Computed values

Within r²SCAN, HfTiN [Pmn21] is found to have a density of 9.62 g/cm³, an energy above competing phases of 50 meV/atom, a cohesive energy of 6.64 eV/atom and a states at Fermi level of 0.44 per eV per atom.